Calculated properties

Formula & Symmetry & Case & Theory & Remark & Result \\
\hline
diamond cubic Si & - & Ge_Si-Au_Si complex, charge +1, spin 1, about Cs symmetry, nucleus: Si with 4 Si at 2.35 to 2.36 Å, 5.94 Å from the atom with the most spin, mean of 4 alike & HSE06 & the ground state is unsure; the isotropic part lacks core polarization & smallest-magnitude principal value of the ²⁹Si hyperfine tensor -6.01 MHz; middle principal silicon-29 HFC value by magnitude -6.26 MHz; ²⁹Si A-tensor eigenvalue of greatest magnitude -13.1 MHz \\
diamond-cubic Ge & Fd-3m & As on Ge's site next to S on Ge's site, at the measured lattice, charge +1, C3v symmetry, local vibrational mode: the only one, 2-fold degenerate & PBEsol & - & harmonic wavenumber for a supercell of 64 lattice sites with single-k-point sampling 286 cm^-1 \\